Computed values

Crystal	Symmetry	System	Theory	Result
Y<sub>2</sub>Au<sub>4</sub>Zn<sub>5</sub>	Fmmm	neutral Au-on-Zn antisite defect (Au<sub>Zn</sub>) (site 3 of 3), 33-atom host supercell	vdW-DF3-opt1	DOS near E<sub>F</sub> (about ±0.4 eV) 0.384 states/eV per atom
BaHf4S8	R-3m	-	MS-PBEl	DOS near E<sub>F</sub> (about ±0.4 eV) 0.334 states/eV per atom
UNi<sub>2</sub>Al<sub>3</sub>	Cmmm	Sc at the U position (Sc<sub>U</sub>), substituted fraction x = 1/6	LDA	DOS near E<sub>F</sub> (about ±0.4 eV) 1.132 states/eV per atom; spin polarisation near the Fermi level 8.50 %; total spin magnetic moment of the cell 1.562 μB; maximum spin magnetic moment on a single atom 1.520 μB
Pt3Ag	P-6m2	neutral C interstitial, 36-atom cell	r2SCAN+rVV10	DOS near E<sub>F</sub> (about ±0.4 eV) 0.912 states/eV per atom
Zr<sub>2</sub>TiMo<sub>3</sub>N<sub>6</sub>	P312	neutral missing Zr atom (v<sub>Zr</sub>) (site 1 of 2), 36-atom host supercell	r²SCAN	DOS near E<sub>F</sub> (about ±0.4 eV) 0.363 states/eV per atom
PtAu<sub>2</sub>	I4/mmm	Ni at the Pt position (Ni<sub>Pt</sub>), substituted fraction x = 1/9	HSE06	DOS near E<sub>F</sub> (about ±0.4 eV) 0.336 states/eV per atom
ScRu2As2	Fmmm	-	rev-vdW-DF2	DOS near E<sub>F</sub> (about ±0.4 eV) 0.461 states/eV per atom
MgLa<sub>14</sub>Bi	P4/mmm	neutral missing La atom (v<sub>La</sub>) (site 4 of 5), 32-atom host supercell	PBEsol	DOS near E<sub>F</sub> (about ±0.4 eV) 1.423 states/eV per atom